Calculated properties

Q: What does HSE06 on r²SCAN geometries give for a Zn atom (bonded to 4 O; 3.84 Å from the defect) at an O vacancy (charge 0; the missing O was bonded to 4 In; nearest metals In at 1.8 Å, In at 2.2 Å, In at 2.3 Å, In at 2.5 Å and In at 3.7 Å) in amorphous In-Ga-Zn oxide (In:Ga:Zn = 5:1:3) (remark: such values missed their lab check; a learned potential made the glass)?
A: The QCC C_Q for Zn-67 is 23.7 MHz.

Task: estimate the optB88-vdW//r²SCAN+rVV10 result for the reaction NH2* + BuSH → SBu* + NH3 (BuSH = butanethiol) on Si(100)-(2×1), with one NH2 and one H on each dimer, and every NH2 on the same side of the row (1.18 nm² cell) (remark: r2SCAN+rVV10 missed its lab check on barriers).
Answer: reaction barrier from the adsorbed state 0.51 eV and energy of the transition state with respect to the separated reactants -0.15 eV

Task: estimate the harmonic transition-state theory on r²SCAN+rVV10//rev-vdW-DF2 result for scission of surface-bound CH2CHC into surface-bound CH2 and CHC on the Co/Si termination of CoSi(100) (remark: the same calculation in rev-vdW-DF2 missed its lab check on barriers; the slab's lower magnetic state isn't used).
Answer: log10(k_1/s⁻¹), forward step, T = 200 °C -1.9, log10(k_1/s⁻¹), forward step, T = 300 °C 0.7, log10(k_1/s⁻¹), forward step, T = 400 °C 2.5 and common logarithm of the rate constant of the back reaction in s⁻¹ per site, at 300 °C and unit coverages 7.0

Task: estimate the harmonic transition-state theory on rev-vdW-DF2 result for the reaction CH2CHCH2* → CH2CCH2* + H* on Ni-terminated δ-Ni2Si(100) (axes b < a < c) (remark: this method missed its lab check on barriers).
Answer: log10(k_1/s⁻¹), forward step, T = 200 °C 1.6, log10(k_1/s⁻¹), forward step, T = 300 °C 3.5, log10(k_1/s⁻¹), forward step, T = 400 °C 4.8 and common logarithm of the rate constant of the back reaction in s⁻¹ per site, at 300 °C and unit coverages 8.7

Task: estimate the rev-vdW-DF2 result for the reaction Ti(N(CH3)2)(NH2)* + H* → Ti(NH2)* + HN(CH3)2* on N/Ti-terminated TiN(100) (remark: this method missed its lab check; the saddle is only one stage's, and another may be higher; DFT didn't follow the whole path).
Answer: activation barrier with respect to the separately adsorbed reactants 1.67 eV

Q: What does ωB97M-V//PBE0-D3(BJ) give for the gas-phase reaction WCl4 + H2 → WHCl3 + HCl (remark: not checked against measurements; oxidative addition wasn't searched)?
A: The one-step activation enthalpy at 298 K relative to the separated reactants is 120.9 kJ/mol, the apparent Gibbs free energy barrier of the single step at 298 K and 1 bar, relative to infinitely separated reactants is 151 kJ/mol, the apparent Gibbs free energy barrier of the single step at 500 K and 1 bar, relative to infinitely separated reactants is 171 kJ/mol and the apparent Gibbs free energy barrier of the single step at 700 K and 1 bar, relative to infinitely separated reactants is 191 kJ/mol.

Q: What does rev-vdW-DF2 give for C2H5* dissociation to C2H4* + H* on the Al3Sc(111) surface exposing both Al and Sc (remark: not checked against measurements)?
A: The reaction energy with each species adsorbed separately is 0.00 eV.

Q: What does RPBE on rescaled r²SCAN geometries give for a free-standing 0.64 nm diameter [0001] nanowire of Os (P63/mmc) (10 atoms per repeat, 300 K, current along the wire) (remark: not checked against measurements; functionals differ widely on its moments)?
A: The conductance in the ballistic limit is 5.69 G₀, the specific ballistic conductance G_b/A is 1.33 ×10¹⁵ S/m², the (G_bal/A)/(G_bal/A)_bulk is 0.942, the σ/σ_bulk in the constant relaxation time approximation with τ = τ_bulk is 0.520 and the ballistic conductance fraction max(G↑, G↓)/(G↑ + G↓) is 50 %.